First-principles data

With DFT (r2SCAN), we obtain for the (0001) surface of NbInO₃ (space group R3̄) an O adsorption energy with the functional used in this calculation of 3.34 eV.